First-principles data

With r2SCAN meta-GGA, we obtain for Ag2HgGeS4 in I-42m a lattice vibrational free energy at 50 K of 30 meV atom⁻¹, a lattice vibrational free energy at 100 K of 23 meV atom⁻¹, a lattice vibrational free energy at 200 K of -2 meV atom⁻¹, a lattice vibrational free energy at 298 K of -38 meV atom⁻¹, a lattice vibrational free energy at 600 K of -189 meV atom⁻¹ and a lattice vibrational free energy at 1000 K of -449 meV atom⁻¹.

With r2SCAN meta-GGA, we obtain for YOF in Pnma (600 K) an upper cut-off frequency enclosing 50% of the integrated spectral thermal conductivity κ(ω) for 100 nm grains of 110 1/cm and an upper cut-off frequency enclosing 90% of the integrated spectral thermal conductivity κ(ω) for 100 nm grains of 283 1/cm.